A surface Ru atom (bonded to 6 Al and 4 Ru, and to 2 Si of the adsorbate; 0.1 Å above the adsorbate-free surface's top heavy atom) beside reacted Si2Cl6 (split into Cl3Si2 (on Ru) and 3 × Cl (on Al and Ru)) on pristine RuAl (110) facet (surface concentration Γ = 1.00 nm⁻²) was studied in r2SCAN ΔSCF on r2SCAN+rVV10 geometries (remark: its lab check passed, but had no case like this; its calibration, in a metal, may not carry over; other products may be lower), where its binding energy Eb of the ruthenium 3d5/2 level with respect to the Fermi energy after calibration to one experimental line equals 279.36 eV.

Within DFT-r2SCAN, interstitial C in β-MoSi2 (P6222) (remark: this charge state isn't settled; may be far off, from a poor partition) is found to have a net atomic charge of C from Bader analysis, defect charge state +2 of -2.29 e.

the reactant complex of the gas-phase protolysis Rh(acac)(cod) + CH3OH → Rh(CH3O)(cod) + Hacac (singlet; Hacac: acetylacetone (enol), acac: acetylacetonate, cod: 1,5-cyclooctadiene) was studied in PW6B95-D3(BJ)//ωB97X-D3(BJ) (remark: not checked against measurements), where its enthalpy relative to the separated reactants at 298 K equals -26.0 kJ/mol.

Within ωB97X-D3(BJ), gaseous ReBr⁺ (sextet, cation of: rhenium monobromide) is found to have a Hirshfeld charge q(Re) of 0.89 e, a Hirshfeld charge q(Br) of 0.11 e, a Hirshfeld atomic spin population of rhenium of 4.71 and a Hirshfeld atomic spin population of bromine of 0.29.

acetylacetone dissociation (Hacac* → acac* + H*) on Ru(10-15) (Hacac: acetylacetone (enol), acac: acetylacetonate) was studied in rev-vdW-DF2 (remark: not checked against measurements), where its reaction energy with each species adsorbed separately equals -0.61 eV.

the gas-phase reaction Mo(CH2CHCH2)4 → Mo(CH2CHCH2)2(CH2CHCH) + CH3CHCH2 was studied in rev-vdW-DF2//PBE0-D3(BJ) (remark: the same calculation in ωB97M-V missed its lab check on main-group barriers), where its ΔH‡_298 (single step) equals 214.8 kJ/mol.

gaseous Ni(CO)3(PH3) (name: tricarbonyl(phosphine)nickel) was studied in ωB97X-D3(BJ), where its centre-to-ligand Ni–C distance equals 1.818 angstrom, its distance between the nickel and phosphorus atoms equals 2.207 angstrom, its angle between two Ni–C bonds equals 112 ° and its C–Ni–P interatomic angle equals 107 °.

A surface Hf atom (bonded to 6 O, and to I of the adsorbate; 1.8 Å below the adsorbate-free surface's top heavy atom; one of 3 alike) beside reacted HfI4 (split into HfI3 (on Hf and O) and I (on Hf)) on hydroxylated monoclinic HfO₂(-111) surface (2.3 terminal OH/nm², 2.3 bridging OH/nm²) (surface concentration Γ = 0.76 nm⁻²) was studied in PBEsol ΔSCF on r2SCAN+rVV10 geometries (remark: its lab check passed, but had no case like this; its calibration, in a metal, may not carry over; other products may be lower; less sure for a transition metal in a compound), where its binding energy Eb of the hafnium 4f7/2 level with respect to the vacuum level of the surface without adsorbates (calibrated to one measured line) equals 21.03 eV.

Bis(2,4-dimethylpentadienyl)ruthenium adsorbed on a full inhibitor layer of acetic acid (bound by AcOH + NH2* → C2H3O2* + NH3; 4.3 per nm²), less one molecule per cell, on amorphous Si3N4 with 4.3 NH2 and 4.3 NH per nm² (1.16 nm² cell) was studied in transition-state theory on HSE06-D3(BJ)//r2SCAN+rVV10 (remark: not checked against measurements; one patch of a glass that a learned potential made; the slab has a lower form; with estimated vibrations), where its Arrhenius activation energy Ea,des for desorption of the intact molecule, T = 250 °C equals 0.76 eV, its log10 of the rate coefficient for molecular desorption in s⁻¹ at 150 °C equals 9.9, its log10 of the rate coefficient for molecular desorption in s⁻¹ at 250 °C equals 11.7 and its log10 of the rate coefficient for molecular desorption in s⁻¹ at 350 °C equals 12.8.

free-standing hexagonal BN monolayer with one N atom replaced by Br was studied in DFT-HSE06 (remark: a lower bound, as the guest's own compounds aren't counted; not checked against measurements), where its defect formation energy in the neutral charge state, B-rich limit, elemental solid Br reference equals 2.62 eV and its defect formation energy in the neutral charge state, N-rich limit, elemental solid Br reference equals 5.29 eV.

hydrogen loss from adsorbed CHC (CHC* → C2* + H*) on the Ni/Si-terminated NiSi(010) slab with bulk axes b < a < c was studied in rev-vdW-DF2 (remark: the surface itself rearranges), where its C-H bond length in the transition state (breaking bond) equals 1.61 angstrom, its magnitude of the TS imaginary frequency with the slab atoms held fixed equals 965 cm⁻¹, its q_Bader(ads) at the TS equals -1.75 e and its zero-point vibrational energy correction to the forward reaction barrier equals -0.14 eV.

Within ωB97X-D3(BJ), gaseous HfCp(NMe2)⁻ (doublet, anion of: (cyclopentadienyl)(dimethylamido)hafnium) is found to have a min. Hf-C distance (centre to ligand) of 2.481 angstrom, a longest Hf–C distance from the central atom to a ligand of 2.627 angstrom, a distance between the hafnium and nitrogen atoms of 2.091 angstrom and a Cp–Hf–N bond angle of 173 °.